First-principles data

DFT (PBEsol) predicts that Ni2CuSn (P4/mmm) (P4/mmm order with 67% unlike pairs) has a mean density of states in a window of roughly ±0.4 eV centred on EF of 0.565 states/eV per atom.